DFT results

crystal; symmetry; functional; ΔEf [eV per atom]
Co4 Ir1 Rh1; P4/mmm, No. 123; r2SCAN; 0.0
Hf1 O6 Sn2 Ti1; R-3, No. 148; r2SCAN; -2.5